Simulation summary

Si: the Si(001) surface with 1 As, 2 B and 1 H added, structure 80254e / PBEsol / energy relative to the starting structure -4.23 eV